[DFT-PBEsol] rock-salt tantalum carbide (Fm-3m), He_i migration, path: the lowest for long-range travel (remark: not checked against measurements): migration energy Em at ΔV/V0 = -1.5% (hydrostatic) = 0.722 eV, migration energy Em at ΔV/V0 = +1.5% (hydrostatic) = 0.611 eV, activation energy for migration in the most favorable orientation, (001) biaxial strain of -2% = 0.500 eV, activation energy for migration in the most favorable orientation, (001) biaxial strain of +2% = 0.226 eV, activation energy for migration in the most favorable orientation, uniaxially stressed along [100] to -1% strain = 0.536 eV, activation energy for migration in the most favorable orientation, uniaxially stressed along [100] to +1% strain = 0.538 eV
[DFT-r2SCAN] cubic yttrium oxide (Ia-3), V_Y-mediated Hf_Y diffusion, path: the lowest for long-range travel, charge -2 (remark: a rival form or path lies close; not checked against measurements): migration energy Em at ΔV/V0 = -1.5% (hydrostatic) = 3.593 eV, migration energy Em at ΔV/V0 = +1.5% (hydrostatic) = 3.404 eV, activation energy for migration in the most favorable orientation, (001) biaxial strain of -2% = 3.383 eV, activation energy for migration in the most favorable orientation, (001) biaxial strain of +2% = 2.995 eV, activation energy for migration in the most favorable orientation, uniaxially stressed along [110] to -1% strain = 3.509 eV, activation energy for migration in the most favorable orientation, uniaxially stressed along [110] to +1% strain = 3.409 eV
[DFT-r2SCAN] cubic scandium oxide, V_Sc-mediated Zr_Sc diffusion, path: the lowest for long-range travel, charge -2 (remark: a rival form or path lies close; not checked against measurements): migration energy Em at ΔV/V0 = -1.5% (hydrostatic) = 2.842 eV, migration energy Em at ΔV/V0 = +1.5% (hydrostatic) = 2.992 eV, activation energy for migration in the most favorable orientation, (001) biaxial strain of -2% = 2.530 eV, activation energy for migration in the most favorable orientation, (001) biaxial strain of +2% = 2.708 eV, activation energy for migration in the most favorable orientation, uniaxially stressed along [110] to -1% strain = 2.828 eV, activation energy for migration in the most favorable orientation, uniaxially stressed along [110] to +1% strain = 2.878 eV
[DFT-r2SCAN] cubic boron arsenide, P_i migration, path: the lowest for long-range travel, charge +1 (remark: a rival form or path lies close; not checked against measurements): migration energy Em at ΔV/V0 = -1.5% (hydrostatic) = 1.373 eV, migration energy Em at ΔV/V0 = +1.5% (hydrostatic) = 1.509 eV, activation energy for migration in the most favorable orientation, (001) biaxial strain of +2% = 1.689 eV, activation energy for migration in the most favorable orientation, uniaxially stressed along [110] to -1% strain = 1.414 eV, activation energy for migration in the most favorable orientation, uniaxially stressed along [110] to +1% strain = 1.404 eV
[DFT-r2SCAN] alpha-alumina, Mn_i migration, path: the lowest for long-range travel within one plane, charge +1 (remark: a change of spin could lower the barrier; a rival form or path lies close; the supercell may bias an open shell's anisotropy; not checked against measurements): migration energy Em at ΔV/V0 = -1.5% (hydrostatic) = 2.938 eV, migration energy Em at ΔV/V0 = +1.5% (hydrostatic) = 2.521 eV, migration energy at -2% biaxial strain in the (001) plane = 3.048 eV, migration energy at +2% biaxial strain in the (001) plane = 2.405 eV, activation energy for migration in the most favorable orientation, uniaxially stressed along [100] to -1% strain = 2.723 eV, activation energy for migration in the most favorable orientation, uniaxially stressed along [100] to +1% strain = 2.583 eV
[DFT-r2SCAN] rutile SnO2 (P42/mnm), Sb migration by the interstitial mechanism, path: the lowest for long-range travel along one line, charge +3 (remark: a rival form or path lies close; not checked against measurements): migration energy Em at ΔV/V0 = -1.5% (hydrostatic) = 1.454 eV, migration energy Em at ΔV/V0 = +1.5% (hydrostatic) = 1.541 eV, migration energy at -2% biaxial strain in the (001) plane = 1.173 eV, migration energy at +2% biaxial strain in the (001) plane = 1.824 eV, activation energy for migration in the most favorable orientation, uniaxially stressed along [100] to -1% strain = 1.533 eV, activation energy for migration in the most favorable orientation, uniaxially stressed along [100] to +1% strain = 1.598 eV
[RPBE] fcc nickel, V_Ni-mediated Nb_Ni diffusion, path: the lowest for long-range travel (remark: this method missed its lab check): migration energy Em at ΔV/V0 = -1.5% (hydrostatic) = 1.050 eV, migration energy Em at ΔV/V0 = +1.5% (hydrostatic) = 0.977 eV, activation energy for migration in the most favorable orientation, (111) biaxial strain of -2% = 1.072 eV, activation energy for migration in the most favorable orientation, (111) biaxial strain of +2% = 0.948 eV, activation energy for migration in the most favorable orientation, uniaxially stressed along [100] to -1% strain = 0.975 eV, activation energy for migration in the most favorable orientation, uniaxially stressed along [100] to +1% strain = 0.952 eV